DFT results

crystal & case & theory & remark & surface density of contacts between the film's Hf and the electrode's Ir [per nm²] & shortest distance from a film hafnium atom to an electrode iridium atom [Å] & mean interfacial bond length between film Hf and electrode Ir [Å] \\
\hline
MFM capacitor at V = 0 (film: Pca21 Hf0.5Zr0.5O2 (001), both electrodes: Ir (110)) & 8 cation planes thick, ordered alloy, fcc Ir strained to fit the film, abrupt single-domain model, polarization counted from cubic fluorite, at the interface that the polarization points away from & r2SCAN+rVV10 & not checked against measurements & 7.6 & 2.99 & 3.37 \\